Calculated properties

## bare Co(0001), ordered monolayer of the alkyne C14H26 (R-C≡CH → RCC* + ½ H2, R = dodecyl)
optB88-vdW on rev-vdW-DF2 geometries results
remark: this kind of calculation missed its lab check
packing density with the lowest energy per molecule (out of 3.81, 4.76 and 5.44): 4.76 molecules/nm²

## one Pd atom adsorbed on 6% biaxially tensile-strained free-standing pristine monolayer h-BN
r2SCAN+rVV10 results
remark: not checked against measurements
barrier to pass through the sheet from where it lands: 3.96 eV

## AlN (space group P63mc), ordered alloy with Ga on 1 of 8 Al sites, wurtzite structure, neutral Al7GaN8 cell of symmetry P3m1, in tension along [0001], other stresses relaxed
DFT-r2SCAN results
true tensile stress (at 15% tensile strain): 41.4 GPa
true tensile stress (at 16.2% tensile strain): 41.0 GPa
true tensile stress (at 17.5% tensile strain): 39.5 GPa

## an isolated pair of neutral Ge and Ta atoms, lowest electronic state found, the interaction energy over the bare nuclei's repulsion
scalar-relativistic r2SCAN results
remark: not checked against measurements
screening function (0.35 Å apart): 0.0844
screening function (0.4 Å apart): 0.0652
screening function (0.45 Å apart): 0.0514
screening function (0.5 Å apart): 0.0411
screening function (0.6 Å apart): 0.0262
screening function (0.7 Å apart): 0.0167